Formula	Symmetry	Case	Functional	Total magnetic moment per atom [Bohr magnetons per atom]
CeAgCuGe2	I-4m2	-	PBE+D3	0.20
D022 VPt3(100) slab	-	3.8 Å film	GGA-PBEsol	0.22